Compound, Symmetry, Case, Method, Remark, ¹⁷⁷Hf isotropic hyperfine parameter a_iso [MHz], ¹⁷⁷Hf anisotropic hyperfine parameter b (A∥ = a + 2b) [MHz]
monoclinic HfO2, P21/c, "interstitial W, charge +3, spin 1/2, about C1 symmetry, nucleus: Hf with 7 O at 2.07 to 2.21 Å, 2.85 Å from the atom with the most spin", DD-PBE0 on HSE06 geometries, hardly checked against measurements for such a metal; the isotropic part lacks core polarization, -0.85, 4.31